Simulation summary

r²SCAN with half a core hole predicts that an O atom (neighbours Zn at 1.87 Å (which has 4 O), Zn at 1.87 Å (3 O), In at 2.05 Å (5 O); 2.54 Å from the defect) at an O vacancy (charge +2; the missing O was bonded to 1 In, 1 Ga and 1 Zn; nearest metals In at 2.1 Å, Zn at 2.2 Å, Ga at 2.4 Å, Zn at 2.9 Å and Zn at 3.0 Å) in glassy InGaZnO4 (spectral broadening 1 eV, measured ZnO peak used as the energy calibration standard) (remark: such values missed their lab check; a learned potential made the glass) has a rising-edge energy at 0.25 Mb in the O K-edge absorption spectrum of 531.40 eV, a centroid energy of the O K-edge absorption spectrum between 528 and 548 eV of 538.92 eV, a location of the 1st of 2 maxima in the O K-edge absorption cross-section of 536.1 eV and an energy of the 2nd of 2 maxima in the oxygen K-edge X-ray absorption spectrum of 539.4 eV.